First-principles data

Cu4LuYO8 in I-4, No. 82 was studied in r2SCAN, where its DOS near EF (about ±0.4 eV) equals 0.240 states/eV per atom, its spin polarization ratio near the Fermi energy equals 87.63 %, its largest local spin magnetic moment μ_spin equals 0.322 μB and its energy relative to the composition-weighted average of LuCu2O4 and YCu2O4 in their I41/a forms equals 0.235 meV/atom. Ti6Ge2Si in P31m, No. 157 was studied in LDA, where its DOS near EF (about ±0.4 eV) equals 0.763 states/eV per atom. CoCaSi in P4/nmm, No. 129 was studied in mBEEF, where its DOS near EF (about ±0.4 eV) equals 0.502 states/eV per atom. Within r²SCAN+D3(BJ)-ATM, a neutral Sn-on-Pd antisite (site 1 of 4) in Pd9AuSn2 in P4/mmm (24-atom cell) is found to have a DOS near EF (about ±0.4 eV) of 0.480 states/eV per atom. Neutral antisite Ti on the Hf sublattice (Ti_Hf) in Ti3ZrHfN5 in I4mm, No. 107 (simulation box of 50 atoms) was studied in PBEsol, where its DOS near EF (about ±0.4 eV) equals 0.412 states/eV per atom. Within PBEsol, AuIrV6 in Pm-3, No. 200 is found to have a DOS near EF (about ±0.4 eV) of 1.072 states/eV per atom, a polycrystalline shear modulus in the Voigt-Reuss-Hill approximation of 107.5 GPa, an E_Hill of 279.7 GPa, an elastic stiffness coefficient c11 of 426.8 GPa, an elastic stiffness coefficient c12 of 138.0 GPa and an elastic stiffness coefficient c44 of 88.10 GPa. Al4MgLi3 in P-4m2, No. 115 was studied in PBEsol (remark: doubtful: it relaxed to a cell whose proportions differ from the given one's by over 8%), where its DOS near EF (about ±0.4 eV) equals 0.357 states/eV per atom. Within PBEsol, VTiN in P2_1/c, No. 14 is found to have a DOS near EF (about ±0.4 eV) of 0.617 states/eV per atom. Within LDA, Ga4Cu3IrSr2 in P-4m2, No. 115 is found to have a DOS near EF (about ±0.4 eV) of 0.494 states/eV per atom. Ca4Cd3HgGe4 in I-42m was studied in LDA, where its DOS near EF (about ±0.4 eV) equals 0.294 states/eV per atom. Cr2Hf4CN5 in P-3m1, No. 164 was studied in r²SCAN-L, where its DOS near EF (about ±0.4 eV) equals 0.249 states/eV per atom, its spin polarization ratio near the Fermi energy equals -24.15 % and its largest local spin magnetic moment μ_spin equals 2.347 μB. Within r²SCAN+SOC, N replacing C (N_C) (next to 6 Ti) in Ga2TaTi3C2 in P3m1, No. 156 (1/8 substitution) is found to have a DOS near EF (about ±0.4 eV) of 0.315 states/eV per atom. A neutral Ni vacancy (V_Ni) in Ni4IrNb in F-43m, No. 216 (simulation box of 24 atoms) was studied in PBEsol, where its DOS near EF (about ±0.4 eV) equals 1.213 states/eV per atom, its spin polarization ratio near the Fermi energy equals -3.10 % and its largest local spin magnetic moment μ_spin equals 0.076 μB. A Ni substitutional (Ni_Au) in gold in Im-3m, No. 229 (with 1.85% nickel) was studied in PBEsol, where its DOS near EF (about ±0.4 eV) equals 0.305 states/eV per atom. Within LDA, Bi2AuY in C2/m, No. 12 is found to have a DOS near EF (about ±0.4 eV) of 0.415 states/eV per atom. A neutral In vacancy in MgZr4InC2 in P-6m2 (32-atom cell) was studied in MVS, where its DOS near EF (about ±0.4 eV) equals 0.520 states/eV per atom. Within PBEsol, Sr2CuO3 in Immm is found to have a DOS near EF (about ±0.4 eV) of 0.125 states/eV per atom. Cr3Mn3Te8 in R-3m was studied in PBEsol, where its DOS near EF (about ±0.4 eV) equals 0.712 states/eV per atom, its spin polarization ratio near the Fermi energy equals -25.94 % and its largest local spin magnetic moment μ_spin equals 4.085 μB. Within r2SCAN, Ag5Au7 in C2/m, No. 12 (remark: doubtful) is found to have a DOS near EF (about ±0.4 eV) of 0.242 states/eV per atom. Within r²SCAN+D3(BJ)+SOC, Mo3Ta2 in I4/mmm, No. 139 is found to have a DOS near EF (about ±0.4 eV) of 0.542 states/eV per atom. Within r²SCAN+SOC, a neutral Hf vacancy (V_Hf) (site 2 of 2) in Hf3Sc2YN6 in C2/m, No. 12 (simulation box of 36 atoms) is found to have a DOS near EF (about ±0.4 eV) of 0.188 states/eV per atom. Within vdW-DF2, PdV2Ta6 in Immm, No. 71 is found to have a DOS near EF (about ±0.4 eV) of 1.001 states/eV per atom. Within HSE12s, CsCl-type ruthenium monosilicide is found to have a DOS near EF (about ±0.4 eV) of 0.102 states/eV per atom. Within r²SCAN+D4, Ca4InSb in P4/mmm is found to have a DOS near EF (about ±0.4 eV) of 0.336 states/eV per atom. Within HSE12+SOC, CaRuBN in P4/nmm is found to have a DOS near EF (about ±0.4 eV) of 0.324 states/eV per atom. Within PBEsol, neutral H at an interstitial site (H_i) in ZnWNb14 in P4/mmm, No. 123 (simulation box of 32 atoms) is found to have a DOS near EF (about ±0.4 eV) of 0.986 states/eV per atom. alpha-Ti3C2Si was studied in LDA, where its DOS near EF (about ±0.4 eV) equals 0.306 states/eV per atom. Within r2SCAN, a neutral In vacancy (V_In) in InNi5P in P4/mmm, No. 123 (simulation box of 28 atoms) is found to have a DOS near EF (about ±0.4 eV) of 0.877 states/eV per atom. Within WC, Sn5Se5S in C2/m, No. 12 is found to have a DOS near EF (about ±0.4 eV) of 0.422 states/eV per atom. TiWCo4Ni2 in Pmm2 was studied in r2SCAN, where its DOS near EF (about ±0.4 eV) equals 0.499 states/eV per atom, its spin polarization ratio near the Fermi energy equals -51.27 % and its largest local spin magnetic moment μ_spin equals 0.923 μB. Within HISS, Hg replacing Au (Hg_Au) in InAu2Pd in P4/mmm, No. 123 (1/16 substitution) is found to have a DOS near EF (about ±0.4 eV) of 0.317 states/eV per atom. Within r²SCAN+rVV10, TiRhCoSn in F-43m (remark: not the ground state) is found to have a DOS near EF (about ±0.4 eV) of 0.239 states/eV per atom, a spin polarization ratio near the Fermi energy of 74.50 % and a largest local spin magnetic moment μ_spin of 1.640 μB.